DFT results

* GeSe, nanosheet, biaxial in-plane strain ε = +1%: PBE ionisation energy 4.67 eV
* NaCdSb (Pnma), +1.2% biaxial strain in the (100) plane: r2SCAN computed direct gap E_g,dir 0.298 eV
* TiZrO₄ (P4̄m2, #115), at a pressure of 2.5 GPa: LDA (remark: doubtful) harmonic average of the effective mass of holes over crystal directions 1.526 m0
* zinc-blende SiC: PBE total energy with respect to the Imm2 structure -600.2 meV atom⁻¹
* VPdRb₃O₄ (Cmcm, #63): r2SCAN highest spin magnetic moment among all atomic sites 1.650 Bohr magnetons
* pyrite-type OsS2 (Pa-3): PBE volumetric mass density 9.307 g/cm3, mean NN distance 2.308 Å, lattice parameter a 5.662 Å, avg. NN distance at the Os site (6 neighbors) 2.364 Å; vs experimental value: density = 9.47 g/cm³ (cubic), a = 5.65 Å (pyrite type (C2))
* MoV₄NbC₆ (P6̄m2, #187): PBEsol computed band gap 0.00 eV
* CsCl-type InSe: revTPSS mean Fermi velocity ⟨v_F⟩ 8.890 10⁵ m/s
* SnCdSTe (P4/mmm, #123): PBE ΔE_f -0.28 eV per atom
* ZrO2 (P42/nmc): PBE static dielectric constant κ 92.2; vs experimental value: static permittivity = 26 (tetragonal, ceramic, 298 K, at 100 kHz)
* α-Al₂O₃ (R3̄c, #167): PBE lowest q = 0 optical phonon frequency ν_opt (minus sign if imaginary) 286.7 cm-1, average electronic part of the relative permittivity 3.261; vs experimental value: electronic permittivity = 3.1 (single crystal, 300 K)
* CuPt-ordered InGaP2 (R3m), at 3 GPa: HSE06@PBE computed direct gap E_g,dir 1.687 eV; vs experimental value: InGaP2 (R3m) at ambient pressure: band gap = 1.8 eV (spontaneously ordered sample, approximate value)
* Pd₂BaPSb (P4mm, #99), +1% equibiaxial strain in (001): MACE-MPA-0 (machine-learned potential) V/N 23.6 Å^3/atom
* Au3Sn (P-6m2), at 2.5 GPa: LDA D(E) averaged from about 0.2 eV below to about 0.2 eV above E_F 0.312 states/eV per atom, mean Fermi velocity ⟨v_F⟩ 11.43 10⁵ m/s
* LaYAl2O6 (I-42m): PBE (remark: without LO-TO splitting) ω_max(Γ) 737 cm-1
* tetragonal TiBaO₃ (P4mm, #99): PBE0 computed band gap 4.00 eV; vs experimental value: band gap = 3.3 eV (tetragonal)